Relaxed structures from a DFT study of an ordered monolayer of the alcohol C10H5F17O (R-OH → RO* + H*, R = 1H,1H,2H,2H-perfluorodecyl, H* on a surface anion) on bare wurtzite ZnO(10-10)

They can include metastable forms, forms that only their symmetry keeps from distorting, and reference structures, such as a clean host or a free molecule. Many lattices were held, and may come from another functional. Learned potentials proposed many of the starting structures, and made any amorphous part.

A slab (10 C, 17 F, 5 H, 17 O and 16 Zn atoms), relaxed in rev-vdW-DF2 with the first 16 atoms held:
65
Lattice="-3.2257 5.1962 0 -3.2257 -5.1962 0 0 0 42" pbc="T T F"
O -4.84 1.972 1
O -1.615 1.972 1
Zn -4.844 0.163 1.344
Zn -1.618 0.163 1.344
Zn -3.227 -2.618 1.815
Zn -3.227 2.578 1.815
O -3.231 -0.655 1.964
O -3.231 4.541 1.964
O -3.223 -3.255 3.765
O -3.223 1.941 3.765
Zn -3.227 -0.017 3.878
Zn -3.227 5.179 3.878
Zn -4.836 2.556 4.675
Zn -1.61 2.556 4.675
O -4.839 -0.666 4.758
O -1.613 -0.666 4.758
O -4.841 1.939 6.59
O -1.611 1.929 6.581
Zn -1.613 -0.056 6.667
Zn -4.836 -0.047 6.666
Zn -3.238 -2.646 7.542
Zn -3.215 2.549 7.533
O -3.223 -0.663 7.629
O -3.225 4.533 7.625
O -3.238 1.919 9.439
O -3.235 -3.264 9.456
Zn -6.404 -0.056 9.555
Zn -3.276 -0.068 9.567
Zn -1.616 -2.477 10.123
Zn -1.644 2.627 10.382
O -4.844 -0.675 10.505
O -1.609 -0.628 10.495
H -1.593 0.431 11.584
O -1.666 1.384 12.01
H -2.887 -3.558 12.597
H -4.311 -1.426 12.822
C -3.908 -3.555 13.029
C -4.264 -2.192 13.62
H -0.734 0.848 13.791
F -2.028 -1.49 14.066
H -2.033 2.941 14.089
F -3.691 0.588 14.445
C -3.264 -1.734 14.654
C -3.716 -0.42 15.379
F -3.06 -2.716 15.601
F -5.013 -0.591 15.785
F -1.576 0.206 16.204
F -3.311 2.35 16.426
C -2.865 0.015 16.622
C -3.368 1.328 17.332
F -2.889 -0.994 17.539
F -4.664 1.145 17.714
F -1.244 1.953 18.219
F -3.046 4.068 18.439
C -2.536 1.739 18.602
C -3.065 3.031 19.328
F -2.57 0.71 19.498
F -4.352 2.818 19.731
F -4.172 -1.487 20.213
F -6.034 0.597 20.489
C -2.233 3.454 20.587
C -5.992 -0.466 21.322
F -2.237 2.437 21.497
F -0.775 -0.676 21.827
F -5.149 -0.181 22.34

A slab (10 C, 17 F, 5 H, 17 O and 16 Zn atoms), relaxed in rev-vdW-DF2 with the first 16 atoms held:
65
Lattice="-3.2257 5.1962 0 -3.2257 -5.1962 0 0 0 42" pbc="T T F"
O -4.84 1.972 1
O -1.615 1.972 1
Zn -4.844 0.163 1.344
Zn -1.618 0.163 1.344
Zn -3.227 -2.618 1.815
Zn -3.227 2.578 1.815
O -3.231 -0.655 1.964
O -3.231 4.541 1.964
O -3.223 -3.255 3.765
O -3.223 1.941 3.765
Zn -3.227 -0.017 3.878
Zn -3.227 5.179 3.878
Zn -4.836 2.556 4.675
Zn -1.61 2.556 4.675
O -4.839 -0.666 4.758
O -1.613 -0.666 4.758
O -4.839 1.941 6.593
O -1.616 1.927 6.582
Zn -1.615 -0.059 6.667
Zn -4.843 -0.045 6.665
Zn -3.241 -2.653 7.541
Zn -3.213 2.55 7.544
O -3.229 -0.668 7.622
O -3.229 4.534 7.628
O -3.235 -3.279 9.453
Zn -3.283 -0.062 9.549
O -3.226 1.929 9.455
Zn -3.182 5.125 9.567
Zn -1.622 -2.486 10.122
Zn -4.827 -2.572 10.41
O -4.839 -0.676 10.508
O -1.624 -0.635 10.488
H -1.669 0.41 11.562
O -1.649 1.356 12.02
H -3.704 1.496 12.457
H -2.427 3.685 12.896
C -2.719 1.529 12.967
C -2.479 2.874 13.646
H -2.69 0.704 13.696
F -1.542 -1.729 13.993
H -4.737 -2.359 14.171
F -3.204 -4.834 14.624
C -3.563 3.219 14.642
F -3.793 2.162 15.499
C -3.206 4.489 15.486
F -5.159 -0.868 15.969
F -2.193 -0.223 16.248
F -3.797 -3.23 16.68
C -0.912 -0.393 16.706
C -3.738 -4.306 17.521
F -4.107 3.733 17.545
F -5.681 0.751 17.97
F -2.645 1.62 18.308
C -1.433 1.187 18.764
F -3.564 -1.891 18.995
F -1.619 0.05 19.487
C -4.062 -2.926 19.731
F -2.633 3.791 20.086
F -3.042 -3.489 20.444
C -1.891 2.852 20.736
F -2.723 1.86 21.17
F -3.508 -0.814 21.639
C -4.492 -1.668 21.999
F -5.457 -0.973 22.643
F -3.989 -2.59 22.846

A slab (10 C, 17 F, 5 H, 17 O and 16 Zn atoms), relaxed in rev-vdW-DF2 with the first 16 atoms held:
65
Lattice="-3.2257 5.1962 0 -3.2257 -5.1962 0 0 0 42" pbc="T T F"
O -4.84 1.972 1
O -1.615 1.972 1
Zn -4.844 0.163 1.344
Zn -1.618 0.163 1.344
Zn -3.227 -2.618 1.815
Zn -3.227 2.578 1.815
O -3.231 -0.655 1.964
O -3.231 4.541 1.964
O -3.223 -3.255 3.765
O -3.223 1.941 3.765
Zn -3.227 -0.017 3.878
Zn -3.227 5.179 3.878
Zn -4.836 2.556 4.675
Zn -1.61 2.556 4.675
O -4.839 -0.666 4.758
O -1.613 -0.666 4.758
O -4.863 1.934 6.591
O -1.578 1.95 6.587
Zn -4.824 -0.05 6.659
Zn -1.63 -0.03 6.653
Zn -3.224 2.594 7.471
O -3.215 -0.721 7.593
O -3.239 4.585 7.634
Zn -3.22 -2.701 7.658
O -3.183 1.874 9.268
Zn -3.298 -0.082 9.468
Zn -6.38 -0.026 9.54
O -3.219 -3.225 9.663
Zn -1.752 2.642 10.444
O -1.624 -0.714 10.463
O -4.824 -0.634 10.484
Zn -4.69 2.381 10.469
H -1.671 -0.353 11.373
O -3.235 2.231 11.836
C -3.3 2.911 13.081
H -2.611 3.778 13.093
H -4.318 3.31 13.256
F -0.983 0.957 13.416
H -3.54 1.02 14.106
C -3.006 1.973 14.255
C -1.54 1.67 14.475
F -4.023 -2.366 14.58
H -3.385 2.429 15.182
F -5.592 -0.012 15.37
F -1.866 -0.422 15.528
C -1.334 0.82 15.777
C -3.106 -4.563 16.326
F -2.555 -3.336 16.551
F -2.069 1.412 16.771
F -4.034 -0.987 17.361
F -3.538 3.753 17.417
C -6.261 -0.197 17.666
C -4.822 -0.352 18.277
F -4.315 0.892 18.517
F -0.591 0.416 18.601
F -2.539 -1.961 19.342
F -2.063 2.785 19.399
C -4.78 -1.166 19.625
C -3.346 -1.321 20.239
F -2.83 -0.084 20.498
F -5.559 -0.532 20.55
F -3.787 -3.375 21.42
C -3.285 -2.132 21.577
F -1.987 -2.233 21.946
F -3.967 -1.501 22.556

A slab (10 C, 17 F, 5 H, 17 O and 16 Zn atoms), relaxed in rev-vdW-DF2 with the first 16 atoms held:
65
Lattice="-3.2257 5.1962 0 -3.2257 -5.1962 0 0 0 42" pbc="T T F"
O -4.84 1.972 1
O -1.615 1.972 1
Zn -4.844 0.163 1.344
Zn -1.618 0.163 1.344
Zn -3.227 -2.618 1.815
Zn -3.227 2.578 1.815
O -3.231 -0.655 1.964
O -3.231 4.541 1.964
O -3.223 -3.255 3.765
O -3.223 1.941 3.765
Zn -3.227 -0.017 3.878
Zn -3.227 5.179 3.878
Zn -4.836 2.556 4.675
Zn -1.61 2.556 4.675
O -4.839 -0.666 4.758
O -1.613 -0.666 4.758
O -4.842 1.931 6.583
O -1.615 1.949 6.599
Zn -4.836 -0.055 6.663
Zn -1.611 -0.036 6.659
Zn -3.21 -2.638 7.549
O -3.221 -0.654 7.619
Zn -3.247 2.546 7.552
O -3.225 4.531 7.613
O -3.223 -3.257 9.459
Zn -3.161 -0.058 9.55
Zn -0.047 -0.055 9.53
O -3.248 1.933 9.472
Zn -4.85 -2.478 10.12
Zn -1.613 -2.563 10.457
O -1.601 -0.667 10.497
O -4.831 -0.62 10.46
H -4.854 0.4 11.508
O -4.942 1.318 12.036
H -3.815 -4.008 12.116
C -2.94 -3.935 12.793
H -2.876 -1.775 13.096
H -6.157 0.344 13.4
F -2.128 2.949 13.422
C -3.024 -2.7 13.684
C -4.387 -2.628 14.345
H -2.238 -2.74 14.455
F -1.537 1.325 14.813
F -4.159 -0.379 15.046
C -4.444 -1.627 15.541
F -3.559 4.046 15.481
C -2.571 3.629 16.335
F -3.453 -1.981 16.42
F -2.872 2.375 16.769
F -5.476 0.655 17.137
C -5.786 -0.601 17.575
F -1.6 0.138 17.575
F -4.821 -1.016 18.448
C -0.702 -0.529 18.355
F -1.17 -1.788 18.581
F -3.101 -3.84 19.584
F -2.561 1.546 19.635
C -0.589 0.203 19.744
F -2.777 -0.539 20.372
C -1.974 0.566 20.379
F -3.148 4.584 20.614
C -1.906 1.085 21.854
F -4.267 -3.076 21.958
F -3.138 1.511 22.213
F -1.525 0.106 22.7

A slab (20 C, 34 F, 10 H, 42 O and 40 Zn atoms), relaxed in rev-vdW-DF2 with the first 40 atoms held:
146
Lattice="3.2257 10.3924 0 -6.4513 5.1962 0 0 0 42" pbc="T T F"
O -1.615 1.972 1
O -4.84 7.168 1
O -1.615 7.168 1
O 1.611 7.168 1
O -1.615 12.364 1
Zn -4.844 5.359 1.344
Zn -1.618 5.359 1.344
Zn 1.607 5.359 1.344
Zn -1.618 10.555 1.344
Zn 1.607 10.555 1.344
Zn -0.001 2.578 1.815
Zn -3.227 7.774 1.815
Zn -0.001 7.774 1.815
Zn -3.227 12.97 1.815
Zn -0.001 12.97 1.815
O -3.231 4.541 1.964
O -0.005 4.541 1.964
O -3.231 9.737 1.964
O -0.005 9.737 1.964
O -3.231 14.933 1.964
O 0.003 1.941 3.765
O -3.223 7.137 3.765
O 0.003 7.137 3.765
O -3.223 12.333 3.765
O 0.003 12.333 3.765
Zn -3.227 5.179 3.878
Zn -0.001 5.179 3.878
Zn -3.227 10.376 3.878
Zn -0.001 10.376 3.878
Zn -3.227 15.572 3.878
Zn -1.61 2.556 4.675
Zn -4.836 7.752 4.675
Zn -1.61 7.752 4.675
Zn 1.616 7.752 4.675
Zn -1.61 12.948 4.675
O -4.839 4.53 4.758
O -1.613 4.53 4.758
O -4.839 9.726 4.758
O -1.613 9.726 4.758
O 1.612 9.726 4.758
O -1.577 1.938 6.621
Zn 1.581 5.182 6.642
O -4.865 7.12 6.561
O -1.569 7.117 6.564
O 1.566 7.164 6.614
Zn -1.598 10.371 6.64
O -1.628 12.35 6.599
Zn -4.846 5.137 6.67
Zn -1.608 5.134 6.669
Zn 1.606 10.337 6.671
Zn -3.215 7.757 7.427
Zn 0.013 12.918 7.533
Zn -3.266 12.98 7.546
Zn 0.048 2.529 7.625
O -3.227 4.497 7.594
O 0.013 4.526 7.645
O -3.229 9.746 7.552
O -0.025 9.74 7.646
Zn -0.039 7.742 7.657
O -3.236 14.96 7.652
O -3.246 7.155 9.25
Zn -3.232 10.342 9.407
O -3.235 12.297 9.429
Zn -3.264 5.197 9.504
Zn -0.057 5.185 9.54
O 0.016 12.271 9.497
O 0.073 1.968 9.596
O -0.086 7.173 9.58
Zn 0.091 10.272 9.567
Zn 3.187 10.346 9.625
Zn -1.63 13.132 10.068
Zn -1.601 2.75 10.176
O -4.823 9.728 10.426
O -4.834 4.559 10.46
O -1.656 4.6 10.452
Zn -1.766 7.524 10.538
Zn -4.69 7.714 10.502
O -1.65 9.644 10.479
O 1.62 9.682 10.524
Zn 1.599 7.77 10.561
H -4.759 10.328 11.272
H -1.706 9.934 11.413
O -3.25 7.376 11.881
O 1.742 6.506 12.009
H -5.432 5.778 12.432
H -3.007 5.394 12.521
F 0.726 3.143 12.801
C -3.385 6.367 12.886
F -0.453 8.11 13.078
H 1.938 9.024 13.065
H -2.967 12.243 13.054
C -4.063 12.08 13.201
C -4.851 6.16 13.292
F -1.397 1.903 13.568
H -2.788 6.657 13.769
C -5.497 7.418 13.828
C 1.842 8.197 13.793
H -4.166 11.27 13.944
H -4.892 5.388 14.078
C 0.384 8.095 14.196
F 0.021 10.426 14.392
C -0.43 2.047 14.534
F -2.399 9.253 14.561
F -4.667 8.035 14.735
H 2.43 8.457 14.69
F -0.538 4.412 14.805
F -3.064 3.773 14.902
F 0.143 6.914 14.855
C -0.096 9.266 15.118
F -0.408 0.907 15.292
C -0.806 3.252 15.465
C -1.57 9.182 15.647
C -2.295 3.303 15.936
F -2.012 11.496 15.93
F 0.754 9.329 16.191
F -1.739 7.98 16.267
F -4.371 10.394 16.303
F 0.525 12.437 16.26
F -0.03 3.173 16.587
C -2.011 10.324 16.636
F -4.198 5.838 16.694
F -1.619 14.121 16.897
F -1.736 5.332 17.091
C -2.512 4.218 17.199
C -3.442 10.158 17.275
C -4.005 4.682 17.397
F -3.606 8.893 17.75
F -1.112 10.415 17.661
F 0.645 6.888 17.843
F -3.203 12.38 18.153
F -2.118 3.509 18.298
F 2.97 10.378 18.321
C -3.705 11.151 18.47
C 1.23 6.135 18.817
F -5.585 7.006 18.829
C -4.382 4.93 18.894
F 0.628 4.911 18.865
C -5.732 5.696 19.108
F -4.487 3.726 19.522
F -3.39 5.661 19.485
F -3.057 10.685 19.577
C 0.953 6.847 20.181
F -0.367 7.133 20.255
F 1.654 8.002 20.269
F -6.107 5.568 20.4
F 1.28 6.054 21.222

A slab (20 C, 34 F, 10 H, 42 O and 40 Zn atoms), relaxed in rev-vdW-DF2 with the first 40 atoms held:
146
Lattice="3.2257 10.3924 0 -6.4513 5.1962 0 0 0 42" pbc="T T F"
O -1.615 1.972 1
O -4.84 7.168 1
O -1.615 7.168 1
O 1.611 7.168 1
O -1.615 12.364 1
Zn -4.844 5.359 1.344
Zn -1.618 5.359 1.344
Zn 1.607 5.359 1.344
Zn -1.618 10.555 1.344
Zn 1.607 10.555 1.344
Zn -0.001 2.578 1.815
Zn -3.227 7.774 1.815
Zn -0.001 7.774 1.815
Zn -3.227 12.97 1.815
Zn -0.001 12.97 1.815
O -3.231 4.541 1.964
O -0.005 4.541 1.964
O -3.231 9.737 1.964
O -0.005 9.737 1.964
O -3.231 14.933 1.964
O 0.003 1.941 3.765
O -3.223 7.137 3.765
O 0.003 7.137 3.765
O -3.223 12.333 3.765
O 0.003 12.333 3.765
Zn -3.227 5.179 3.878
Zn -0.001 5.179 3.878
Zn -3.227 10.376 3.878
Zn -0.001 10.376 3.878
Zn -3.227 15.572 3.878
Zn -1.61 2.556 4.675
Zn -4.836 7.752 4.675
Zn -1.61 7.752 4.675
Zn 1.616 7.752 4.675
Zn -1.61 12.948 4.675
O -4.839 4.53 4.758
O -1.613 4.53 4.758
O -4.839 9.726 4.758
O -1.613 9.726 4.758
O 1.612 9.726 4.758
O -1.574 1.937 6.619
O -4.875 7.137 6.566
O -1.598 7.115 6.561
O 1.584 7.157 6.619
Zn -1.595 10.353 6.649
O -1.615 12.334 6.583
Zn -1.608 5.13 6.67
Zn -4.846 5.163 6.656
Zn 1.574 5.165 6.666
Zn 1.625 10.341 6.666
Zn -3.23 7.784 7.444
Zn -3.221 12.948 7.542
Zn 0.003 12.922 7.538
Zn 0.039 2.562 7.628
O -3.245 4.503 7.586
Zn -0.051 7.717 7.61
O 0.002 9.712 7.622
O -3.222 9.764 7.572
O -0.012 4.547 7.669
O -3.213 14.937 7.66
O -3.252 7.115 9.248
O -3.238 12.324 9.447
O 0.011 12.308 9.444
Zn -3.151 5.186 9.455
Zn -3.312 10.323 9.482
Zn 0.055 10.324 9.52
O 0.101 1.922 9.588
O -0.123 7.149 9.57
Zn 3.162 10.35 9.564
Zn -0.021 5.13 9.669
Zn -1.582 2.688 10.159
Zn 1.572 7.841 10.186
O -4.814 4.458 10.482
O -1.676 4.527 10.49
Zn -1.786 7.666 10.505
Zn -4.671 7.854 10.467
O -1.622 9.706 10.452
O 1.609 9.703 10.505
O -4.838 9.758 10.465
Zn -1.633 12.816 10.481
H -1.607 10.3 11.287
H -4.73 4.819 11.389
O -3.234 7.257 11.799
O -1.543 11.76 12.072
H 0.692 10.456 12.484
H -3.145 2.592 12.624
F -0.253 6.468 12.803
C -0.565 12.163 13.016
C -3.17 7.537 13.193
F -0.755 1.65 13.322
H -2.735 8.536 13.382
C 0.332 10.973 13.392
H -2.574 5.472 13.467
H -4.194 7.552 13.603
C -2.389 6.45 13.939
F 2.532 9.271 13.949
H -1.054 12.559 13.927
C -0.894 6.655 14.024
H -0.241 10.254 13.998
C 1.545 11.416 14.168
F -4.656 9.999 14.267
F -0.593 7.946 14.421
F -5.021 5.238 14.624
F -0.692 4.416 14.786
C 2.291 10.252 14.875
H -2.749 6.396 14.976
F 1.81 6.885 15.011
F -2.02 1.942 15.139
C -0.268 5.685 15.074
C 1.291 5.645 15.218
C -6.016 5.422 15.554
F 1.447 9.753 15.83
F 0.443 1.535 15.929
F -2.426 10.662 15.988
F -3.177 8.578 16.17
F -0.793 6.054 16.29
F -3.431 3.9 16.398
F -2.733 13.636 16.52
C -4.709 10.342 16.641
C -3.229 9.831 16.717
C -2.457 14.941 16.813
F 0.932 4.116 17.024
F -3.775 5.94 17.193
F -0.63 8.945 17.245
C -4.184 4.638 17.265
F 1.602 6.182 17.522
F -3.247 15.358 17.847
C -2.678 9.756 18.188
F -2.288 2.453 18.334
C -1.426 8.825 18.347
F -1.607 4.565 18.493
F -1.852 7.536 18.453
F -2.339 11.016 18.582
C -3.939 4.126 18.734
C -2.476 3.635 18.987
F -3.662 9.288 19.01
F -1.56 13.481 18.992
F 0.135 10.29 19.445
F -4.22 5.145 19.599
C -0.542 9.133 19.6
F 0.351 8.131 19.758
C -2.112 3.405 20.49
F -0.912 2.786 20.554
F -1.312 9.213 20.71
F -3.036 2.622 21.092
F -2.029 4.577 21.152

A slab (20 C, 34 F, 10 H, 42 O and 40 Zn atoms), relaxed in rev-vdW-DF2 with the first 40 atoms held:
146
Lattice="-12.9026 5.1962 0 -3.2257 -5.1962 0 0 0 42" pbc="T T F"
O -8.066 -3.225 1
O -4.84 -3.225 1
O -14.517 1.971 1
O -11.291 1.972 1
O -8.066 1.972 1
Zn -14.521 0.163 1.344
Zn -11.295 0.163 1.344
Zn -8.07 0.163 1.344
Zn -4.844 0.163 1.344
Zn -1.618 0.163 1.344
Zn -6.453 -2.618 1.815
Zn -3.227 -2.618 1.815
Zn -12.904 2.578 1.815
Zn -9.678 2.578 1.815
Zn -6.453 2.578 1.815
O -12.908 -0.656 1.964
O -9.682 -0.656 1.964
O -6.457 -0.656 1.964
O -3.231 -0.656 1.964
O -12.908 4.541 1.964
O -6.449 -3.256 3.765
O -3.223 -3.256 3.765
O -12.9 1.941 3.765
O -9.674 1.941 3.765
O -6.449 1.941 3.765
Zn -12.903 -0.017 3.878
Zn -9.678 -0.017 3.878
Zn -6.452 -0.017 3.878
Zn -3.227 -0.017 3.878
Zn -12.903 5.179 3.878
Zn -8.061 -2.64 4.675
Zn -4.836 -2.64 4.675
Zn -14.513 2.556 4.675
Zn -11.287 2.556 4.675
Zn -8.061 2.556 4.675
O -11.29 -0.666 4.758
O -8.065 -0.666 4.758
O -4.839 -0.666 4.758
O -1.613 -0.666 4.758
O -11.29 4.53 4.758
O -4.848 -3.259 6.599
Zn -11.261 -0.023 6.646
O -8.046 1.913 6.564
O -4.857 1.947 6.61
O -14.47 1.964 6.624
O -11.297 1.95 6.565
Zn -8.074 -0.066 6.666
Zn -1.6 -0.058 6.671
Zn -14.516 -0.027 6.659
Zn -4.855 -0.036 6.655
Zn -3.218 -2.65 7.518
Zn -6.471 -2.626 7.549
Zn -9.662 2.594 7.465
O -9.688 -0.718 7.6
O -3.241 -0.663 7.598
O -12.877 -0.621 7.597
O -6.451 -0.641 7.648
Zn -6.483 2.499 7.615
Zn -12.836 2.567 7.615
O -12.89 4.55 7.634
O -9.72 1.879 9.257
O -3.204 -3.259 9.464
O -6.462 -3.211 9.477
Zn -9.612 -0.065 9.473
Zn -12.97 -0.028 9.492
Zn -3.217 -0.003 9.488
Zn -6.485 -0.067 9.59
O -12.77 1.943 9.578
O -6.533 1.94 9.555
Zn -12.87 5.128 9.614
Zn -14.451 2.697 10.135
Zn -4.815 -2.46 10.151
Zn -8.124 -2.547 10.429
O -11.288 -0.757 10.429
O -1.639 -0.646 10.404
O -14.485 -0.636 10.466
O -8.091 -0.645 10.511
O -4.816 -0.6 10.513
Zn -8.214 2.362 10.451
Zn -11.093 2.657 10.491
H -11.341 -0.477 11.366
H -4.686 0.481 11.633
O -9.6 2.25 11.879
H -2.373 0.078 12.109
O -4.711 1.424 12.07
H -6.28 -2.593 12.51
F -3.817 -3.445 12.723
H -9.989 0.366 12.726
H -7.572 0.624 12.659
C -6.811 -3.469 12.931
C -9.575 1.364 12.989
C -2.625 0.546 13.082
F -13.143 4.148 13.211
C -8.124 1.178 13.439
F -14.238 0.319 13.611
H -7.662 2.171 13.576
C -4.548 -4.172 13.677
H -3.059 -0.23 13.733
H -10.188 1.783 13.806
H -7.213 -3.161 13.906
F -5.865 -0.439 14.21
C -0.396 -0.115 14.198
F -4.776 -3.307 14.727
F -8.536 -0.842 14.659
C -15.088 0.337 14.682
C -7.993 0.434 14.747
F -12.241 -0.949 15.146
F -2.238 -3.585 15.167
F -1.059 -0.713 15.24
C -6.509 0.274 15.195
F -5.957 1.53 15.254
F -11.443 3.307 15.397
F -8.68 1.093 15.744
C -14.509 -0.592 15.803
F -3.908 -0.133 15.963
C -12.987 -0.362 16.131
F -12.723 0.974 16.131
F -6.433 -1.776 16.409
C -6.217 -0.435 16.562
F -10.447 -1.847 16.881
F -12.005 4.809 16.943
C -4.736 -0.187 17.054
F -3.928 -2.41 17.284
C -12.573 -0.954 17.53
F -7.06 0.03 17.526
F -10.524 0.245 17.628
F -9.861 2.981 17.629
F -4.693 1.016 17.698
C -11.031 -1.012 17.786
F -2.112 -0.033 17.913
C -4.172 -1.284 18.015
F -14.243 2.65 18.016
F -13.12 -0.173 18.508
C -2.839 -0.843 18.738
F -5.111 -1.568 18.962
C -1.934 -2.054 19.141
F -9.259 -1.597 19.24
C -10.609 -1.512 19.207
F -7.9 2.461 19.463
F -2.714 -3.026 19.701
F -12.99 4.553 19.749
F -3.166 -0.136 19.858
F -11.01 -0.653 20.167
F -12.868 2.416 20.248
C -13.7 3.479 20.161
F -1.306 -1.466 21.385

A slab (20 C, 34 F, 10 H, 42 O and 40 Zn atoms), relaxed in rev-vdW-DF2 with the first 40 atoms held:
146
Lattice="3.2257 10.3924 0 -6.4513 5.1962 0 0 0 42" pbc="T T F"
O -1.615 1.972 1
O -4.84 7.168 1
O -1.615 7.168 1
O 1.611 7.168 1
O -1.615 12.364 1
Zn -4.844 5.359 1.344
Zn -1.618 5.359 1.344
Zn 1.607 5.359 1.344
Zn -1.618 10.555 1.344
Zn 1.607 10.555 1.344
Zn -0.001 2.578 1.815
Zn -3.227 7.774 1.815
Zn -0.001 7.774 1.815
Zn -3.227 12.97 1.815
Zn -0.001 12.97 1.815
O -3.231 4.541 1.964
O -0.005 4.541 1.964
O -3.231 9.737 1.964
O -0.005 9.737 1.964
O -3.231 14.933 1.964
O 0.003 1.941 3.765
O -3.223 7.137 3.765
O 0.003 7.137 3.765
O -3.223 12.333 3.765
O 0.003 12.333 3.765
Zn -3.227 5.179 3.878
Zn -0.001 5.179 3.878
Zn -3.227 10.376 3.878
Zn -0.001 10.376 3.878
Zn -3.227 15.572 3.878
Zn -1.61 2.556 4.675
Zn -4.836 7.752 4.675
Zn -1.61 7.752 4.675
Zn 1.616 7.752 4.675
Zn -1.61 12.948 4.675
O -4.839 4.53 4.758
O -1.613 4.53 4.758
O -4.839 9.726 4.758
O -1.613 9.726 4.758
O 1.612 9.726 4.758
O -1.612 1.931 6.583
O -4.85 7.145 6.604
O -1.626 7.131 6.579
O 1.596 7.128 6.586
O -1.607 12.333 6.592
Zn -1.616 5.15 6.661
Zn -4.837 5.159 6.665
Zn -4.845 10.334 6.675
Zn -1.624 10.344 6.665
Zn 1.623 10.341 6.66
Zn -0.026 7.736 7.543
Zn -3.217 7.768 7.548
Zn -3.237 12.936 7.509
Zn 0.017 12.949 7.543
Zn -0.025 2.558 7.558
O -3.225 4.538 7.621
O -0.015 4.539 7.636
O -3.23 9.748 7.634
O 0.006 9.722 7.594
O -3.222 14.922 7.63
O -3.213 7.127 9.447
O -3.256 12.317 9.449
O -0.059 1.949 9.484
Zn -3.232 5.148 9.546
O -0.028 7.125 9.45
Zn -0.04 10.338 9.497
O -0.001 12.334 9.45
Zn 0.001 5.137 9.575
Zn -6.415 5.166 9.557
Zn -3.222 10.322 9.617
Zn -4.846 7.909 10.092
Zn 1.577 7.903 10.145
Zn -1.635 13.124 10.101
Zn -1.618 7.854 10.436
Zn -1.646 2.622 10.482
O -1.63 4.543 10.535
O -4.827 4.565 10.491
O -4.852 9.738 10.484
O -1.595 9.745 10.469
O 1.611 9.764 10.466
H -1.614 5.566 11.518
H 1.596 10.798 11.526
O -1.544 6.549 11.965
H -0.597 11.119 11.953
O 1.424 11.7 12.056
H -3.54 3.25 12.6
C 0.137 11.502 12.688
F -2.639 12.604 12.663
H -3.207 8.455 12.81
H -4.159 6.929 12.852
C -2.04 6.675 13.3
C -3.34 7.492 13.335
C -0.344 12.802 13.318
H 0.254 10.73 13.46
H -2.21 5.668 13.711
C -1.782 12.639 13.769
H -1.267 7.168 13.913
F 1.305 4.396 14.101
F -5.208 4.582 14.077
F 1.969 9.197 14.074
H -2.944 2.68 14.185
F -1.955 11.447 14.435
F 0.374 2.422 14.484
C -2.263 13.787 14.696
C -3.735 7.789 14.768
C -5.119 8.496 14.923
C -3.784 13.784 15.083
F 2.217 7.308 15.2
F -2.783 8.59 15.372
F -3.789 6.613 15.493
F -1.518 13.705 15.843
F -0.796 5.253 15.853
F 0.646 10.867 15.875
F 0.081 8.736 16.167
F -1.297 3.135 16.315
C 1.006 3.787 16.385
C 2.382 9.338 16.435
F -0.086 0.08 16.476
C 0.879 9.745 16.624
F -4.666 10.075 16.633
C -0.487 4.183 16.651
F -5.124 7.997 17.275
F -1.739 10.49 17.361
F -3.103 4.708 17.478
F -3.708 13.711 17.463
F -2.035 6.592 17.975
F -0.476 12.221 17.954
C -0.804 4.558 18.149
C 0.492 10.052 18.115
C -0.799 10.929 18.249
C -2.194 5.28 18.32
F 0.166 5.381 18.637
F 1.525 10.719 18.71
F 0.296 8.868 18.764
F -0.806 3.404 18.88
F -5.016 5.795 19.155
C -1.449 10.922 19.669
F -2.41 11.872 19.709
C -2.772 5.208 19.772
F -3.733 7.414 19.917
F -2.014 9.727 19.939
F -3.141 3.923 20.044
C -4.03 6.103 20.028
F -0.522 11.197 20.615
F -1.8 5.591 20.652
F -4.473 5.866 21.284
